Simulation summary

We ran DFT (r2SCAN) on orthorhombic NaYC₂O₆ (I222) and found that its calculated density is 2.39 g/cc and its E_coh is 5.99 eV/atom. When hexagonal Be₃CrSc₂ (P6₃/mmc) is calculated with DFT (r2SCAN), the calculated density is 3.29 g/cc, the energy relative to competing phases is 176 meV atom⁻¹, the E_coh is 3.82 eV/atom and the density of states at the Fermi energy is 0.54 per eV per atom. We ran r²SCAN+rVV10 on Cs3SbS4 (I-43m) and found that its calculated density is 3.72 g/cc, its energy relative to competing phases is 52 meV atom⁻¹ and its E_coh is 3.26 eV/atom. When FePS (P213) is calculated with DFT (PBE), the calculated density is 4.77 g/cc, the energy relative to competing phases is 183 meV atom⁻¹, the E_coh is 4.20 eV/atom and the density of states at the Fermi energy is 0.59 per eV per atom. Measurements on FePS (arsenopyrite type, P21/c) find a density of 4.84 g/cm³ (298 K, X-ray density).